amorphous InGaZnO4 of low density (5.24 g/cm³), In atom (bonded to 6 O; 2.68 Å from the defect) at interstitial H (charge +1; as a hydroxyl; nearest metals In at 2.6 Å, In at 2.7 Å, In at 2.7 Å, Zn at 2.7 Å and Zn at 3.6 Å) / LAK on r2SCAN geometries (remark: such values missed their lab check, which had only other elements; a learned potential made the glass) / ¹¹⁵In NMR quadrupolar coupling parameter C_Q -48 MHz
normal-density amorphous SiO2 generated by bond switching, one Ne atom, at one supercell's bottleneck, with a closest Ne–O contact of 2.59 Å and its centre 2.52 Å from the nearest atom of the empty host / r2SCAN+rVV10 (remark: this method missed its lab check on average over such films; the glass is a bond-switching model) / gas permeation barrier, taken as the maximum insertion energy along the easiest path through the glass with respect to the free gas -0.01 eV / diffusion activation energy ED (maximum along the most favourable pathway through the glass, measured from the most stable site) 0.14 eV / ΔE_ZPE for the barrier to permeation 0.02 eV